{"formula": "zinc-blende GaAs", "case": "cobalt substitutional on gallium, charge -1, spin 3/2, about Td symmetry, nucleus: As with 4 Ga at 2.45 to 2.46 Å, 6.18 Å from the atom with the most spin, mean of 12 alike", "xc": "PBEsol on HSE06 geometries", "remark": "the isotropic part lacks core polarization; in a test radical the isotropic part was over 25% off the all-electron value", "⁷⁵As isotropic hyperfine coupling constant a_iso [MHz]": 9.95, "⁷⁵As dipolar hyperfine coupling A_dip (A∥ = A_iso + 2A_dip) [MHz]": 1.70}